{"compound": "Ca₂TiSnO₆", "space_group": "P4/mmm", "method": "GGA-PBEsol", "computed smallest direct gap [eV]": 3.102}
{"compound": "GeBiInTe₄", "system": "2D form, +0.5% biaxial strain in its plane", "method": "LDA", "computed smallest direct gap [eV]": 0.662}
{"compound": "LiMn₄O₈", "space_group": "R3̄m", "system": "+2% uniaxial strain along [0001]", "method": "LDA", "largest spin moment on one atom [μB]": 2.529}
{"compound": "Al₃PAs₂", "space_group": "P3m1", "method": "GGA-PBEsol", "static dielectric constant": 11.2}